Calculated properties

r2SCAN gives Ta2ZrGe6 [C222, orthorhombic] a density of states N(E) averaged over approximately E_F ± 0.2 eV of 0.242 states/eV per atom.

PET-OMat-S (machine-learned potential) predicts that Sc6Co4NiPd [I4/mmm, tetragonal] has an isotropic shear modulus μ (Hill approximation) of 44.14 GPa, a VRH Young's modulus of 116.6 GPa, a maximum phonon frequency at Γ (simulation cell) of 279.9 cm⁻¹, an E_mix (ref. Sc3Co2Pd and Sc3Co2Ni, both P4/mmm) of 6.380 meV per atom, a Poisson's ratio (Voigt–Reuss–Hill average) of 0.321 and a v_L (polycrystal) of 5.354 km/s.

PBEsol predicts that BaPd2Zn2 [Fmmm, orthorhombic] has a lattice parameter c of 10.87 Å, a calculated density of 7.805 g/cm3, an average nearest-neighbour interatomic distance of 2.713 Å and a Ba–neighbour distance averaged over the 16 closest atoms of 3.419 Å.

PBEsol gives Ti3GeN2 [P63/mmc] a softest optical mode frequency at q = 0 (negative if unstable) of 85.14 cm⁻¹, a phonon-induced electrical resistivity parallel to the basal plane at 300 K of 34.70 uOhm cm, a ρ_c (phonon-limited, 300 K) of 41.47 uOhm cm, an electron-phonon coupling parameter of 0.464 and an electron MFP at 300 K of 4.332 nm.